DFT results

* Nd₂O₂S (01-11) covered by K₂MgH₄ (001): r2SCAN+rVV10 work of separation 0.50 J/m², shortest distance across 2.67 Å, interface dipole -1.24 eV
* HfO₂ covered by largely disordered LuTa, with 2 O/nm² at the interface: r2SCAN (remark: a learned potential made the glass; this method failed its lab check) effective work function 3.559 eV
* Si (001) with a Ti₅Si₃ overlayer, with Al segregation: r2SCAN with HSE06 band edges (remark: this method failed its lab check) electron barrier 0.33 eV, hole barrier 0.79 eV
* Ag₅SbS₄ (110) covered by TaO₂ (110): r2SCAN+rVV10 (remark: this method failed a lab check: work of separation) work of separation 0.65 J/m²
* Pca21 PtGeSe(010) on P4/nmm BiOBr(001): r2SCAN+rVV10 with HSE06 band edges valence offset (film less substrate) 2.11 eV
* Cu (001) on 4H-structured SiC (11−20): r2SCAN+rVV10 (remark: this method failed its lab check) work of separation 2.79 J/m², work of adhesion (at most twice the metal's surface energy) 2.79 J/m², contact angle 68 degrees [experiment: Cu on SiC: work of adhesion 0.036 J/m² (ceramic, 1408 K, liquid metal, hot-pressed SiC, sessile drop contact angle)]
* Fd-3m HfW2(111) on P63/mmc Ru(0001): r2SCAN+rVV10 work of separation 5.97 J/m², shortest distance across 2.65 Å, contact potential -0.08 eV
* monoclinic HfZrO₄ (001) [ferroelectric hafnia (100)] covered by AuZn (100): r2SCAN+rVV10 (remark: this method failed a lab check: work of separation) work of separation 1.17 J/m²
* ZnSe (110) covered by CuGaSe₂ (110): r2SCAN+rVV10 (remark: this method missed its lab check) conduction offset (film less substrate) -0.23 eV
* TiIr on AlGaN2(000-1): r2SCAN with HSE06 band edges (remark: this method failed its lab check) electron barrier 1.68 eV, hole barrier 2.50 eV
* Sr₂TiO₄ (001) contacted by Ru₅Si₃ (010): r2SCAN+rVV10 with HSE06 band edges (remark: this method failed a lab check: a barrier's change between two metals on one substrate) electron barrier 0.19 eV, hole barrier 3.34 eV
* MoTe2 on WSe2: r2SCAN+rVV10 with HSE06 band edges electron barrier from the lower sheet into the upper -0.228 eV